Computed values

Ti3TaAl2C2 (space group P-3m1, no. 164), lattice fixed to that of Hf3TaAl2C2; vdW-DF2; DOS near EF (about ±0.4 eV) 0.472 states/eV per atom
Mg2NiAl (space group P6_3/mmc, no. 194); AM05; calculated band-gap energy 0.00 eV
Y3PdIn5 (space group P-62m); PET-MAD-S 1.6 (machine-learned potential); isotropic shear modulus μ (Hill approximation) 40.84 GPa; isotropic Young's modulus in the Voigt–Reuss–Hill (VRH) scheme 103.4 GPa; second-order elastic constant C11 128.4 GPa; second-order elastic constant C12 56.61 GPa; second-order elastic constant C13 50.41 GPa; second-order elastic constant C33 99.39 GPa
dirubidium manganese tetrachloride (Rb2MnCl4) (space group I4/mmm, no. 139); DFT (LDA); net magnetization 0.71 Bohr magnetons per atom
TiMnCoPt (space group Pmmm); DFT (LDA) (remark: doubtful); atomic volume 12.3 Å³ per atom
Ga4SeS3 (space group C2/m, no. 12), ordered C2/m structure with 44% unlike-atom pairs; MACE-MPA-0+D3(BJ) (machine-learned potential); total-energy difference E − E(ordered Cm) -2.444 meV atom⁻¹
Hf4SnS3Se7 (space group P3m1, no. 156), +1.6% uniaxial deformation along [1-100], cell otherwise fixed; PBE0 (remark: doubtful: the step to a band edge, which was taken from another method's bands, may not hold here); calculated lowest direct band-gap energy E_dir 2.603 eV
HfSnS2Te2 (space group Imma, no. 74); PET-MAD-S 1.6 (machine-learned potential) (remark: without LO-TO splitting); highest-frequency Γ mode without LO–TO splitting 292 cm-1